Calculations on Sc7Sn3N2 [I4/mmm] with DFT (r2SCAN) yield an intermediate-to-maximum principal plasma frequency ratio of 1, a flat-surface solar absorptance of 53 %, a light transmittance τv of a layer of thickness 200 nm under daylight illumination of 0.00 %, a quasi-static Q_LSPR (−ε1/ε2) at 555 nm of 0.00, a reflectance (555 nm) of 44 % and a reflectance difference between polarizations at 555 nm of 3 points.
Calculations on Hf2Nb2C3 [R-3m] with DFT (r2SCAN) yield a cell volume per atom of 13.2 Å³/atom.